{"formula": "Hf3Zr3As3P2N", "sg": "Cm, no. 8", "xc": "optB86b-vdW", "computed band gap [eV]": 0.00}
{"formula": "LaNiGa3", "sg": "I4mm, no. 107", "xc": "LAK", "density of states within about 0.2 eV of the Fermi level [states/eV per atom]": 0.470}